First-principles data

PtHfTe4 in C2/m by PBE+D3(BJ) (remark: doubtful: the cell and its end members may not have kept one structure) -> mixing energy relative to PtTe2 and HfTe2 in the P-3m1 structure 147.0 meV per atom